Simulation summary

monoclinic HfO2 (P21/c), Fe on Hf's site, charge -2, spin 2, about C1 symmetry, nucleus: Hf with 7 O at 1.96 to 2.29 Å, 3.85 Å from the atom with the most spin
functional: HSE06
atomic spin population (Voronoi partitioning): 0.004 electrons
atomic d spin population ρ_d (PAW sphere): 0.005 electrons